[LDA] Al2InLi3Se6 (#82): harmonic average of the effective mass of holes over crystal directions = 0.545 mₑ
[optB86b-vdW] Sn2OBr2 (#12): harmonic average of the effective mass of holes over crystal directions = 0.709 mₑ
[MS0] Ca2K3F7 (#139) (remark: doubtful): harmonic average of the effective mass of holes over crystal directions = 6.922 mₑ
[HSEsol] Zn2HgCd3Se6 (#8): harmonic average of the effective mass of holes over crystal directions = 0.249 mₑ
[r2SCAN] CaWS4 (I41/a): harmonic average of the effective mass of holes over crystal directions = 1.313 mₑ
[PBEsol] Mg2CdZn2Te5 (R3m): harmonic average of the effective mass of holes over crystal directions = 0.299 mₑ, Voigt–Reuss–Hill shear modulus = 15.08 GPa, VRH Young's modulus = 40.34 GPa, C11 = 62.96 GPa, C12 = 31.91 GPa
[r2SCAN] BeCd3SeTe3 (#160): harmonic average of the effective mass of holes over crystal directions = 0.271 mₑ
[HSE06] Zn3Hg2S2Te3 (#160) (remark: doubtful: the gap is so narrow that the bands may be inverted): harmonic average of the effective mass of holes over crystal directions = 0.175 mₑ
[r2SCAN] Sr4O2IBr3 (#8) (remark: doubtful: two programs disagree under PBEsol): harmonic average of the effective mass of holes over crystal directions = 2.211 mₑ
[PBEsol] Mg2Cd3STe4 (#44): harmonic average of the effective mass of holes over crystal directions = 0.313 mₑ, Voigt–Reuss–Hill shear modulus = 13.25 GPa, VRH Young's modulus = 35.96 GPa, ν (Hill average) = 0.358, polycrystalline longitudinal elastic wave velocity vl = 3.507 km/s
[r2SCAN+rVV10] AgCuLa2Ca2P4 (#8): harmonic average of the effective mass of holes over crystal directions = 0.378 mₑ
[MGGAC] KRbCa2AsSb (P4mm) (remark: doubtful): harmonic average of the effective mass of holes over crystal directions = 3.771 mₑ
[LDA] YLuO3 (#11) (remark: doubtful): harmonic average of the effective mass of holes over crystal directions = 1.470 mₑ
[LDA] BiAsS3 (#31): harmonic average of the effective mass of holes over crystal directions = 0.837 mₑ
[SCAN] Na2RbBN2 (#139) (remark: doubtful): harmonic average of the effective mass of holes over crystal directions = 2.348 mₑ
[TASK] AlAuMg2Te4 (#121): harmonic average of the effective mass of holes over crystal directions = 0.634 mₑ
[r2SCAN] Ga2Zn3O6 (#160): harmonic average of the effective mass of holes over crystal directions = 1.120 mₑ
[LMBJ] SnGa2Al2Sb2Te (#5): harmonic average of the effective mass of holes over crystal directions = 0.266 mₑ
[r2SCAN] Al4GaAs3Sb2 (#160): harmonic average of the effective mass of holes over crystal directions = 0.198 mₑ
[TASK] RbGeP (R3m): harmonic average of the effective mass of holes over crystal directions = 0.574 mₑ
[r2SCAN] IrAgK2Cl6 (#164): harmonic average of the effective mass of holes over crystal directions = 1.926 mₑ
[vdW-DF-C09] Sc3In2GaN6 (P3m1): harmonic average of the effective mass of holes over crystal directions = 0.688 mₑ
[MS1] GaB3As3Bi (P3m1) (remark: doubtful: the gap is so narrow that the bands may be inverted): harmonic average of the effective mass of holes over crystal directions = 0.211 mₑ
[SCAN+rVV10] Li3AsSe4 (P-43m) (remark: doubtful): harmonic average of the effective mass of holes over crystal directions = 1.472 mₑ